compound	space group	system	method	remark	ΔE_f [eV per atom]
NbRh8	I4/mmm	-	r²SCAN+SOC	-	-0.2
AsP5	Cm	sheet, 1 layer	r²SCAN+rVV10	doubtful: it includes the strain energy of another functional's geometry	0.1
CuAgSrBaO4	#47	-	DFT (LDA)	-	-2.0
CuCsAs	#12	-	DFT-PBEsol	-	-0.3
chalcopyrite AlAgSe2	-	-	DFT-PBEsol	-	-0.6
Rh4Fe16MoCr3	#215	-	MACE-MPA-0 (machine-learned potential)	-	0.0
ordered BeSi0.5Ge0.5P0.5Sb0.5As	#1	-	DFT-PBEsol	-	-0.1
RhTi5Sb2	#140	-	DFT (r2SCAN)	-	-0.6